Computed values

* (001)-oriented O<sub>3</sub>SnZn surface (space group C2/m), t<sub>film</sub> = 17.7 Å: GGA-PBEsol average nearest-neighbor distance ⟨d<sub>NN</sub>⟩ 1.953 Å, film thickness (nucleus to nucleus) 16.46 Å, shortest interatomic distance 1.872 Å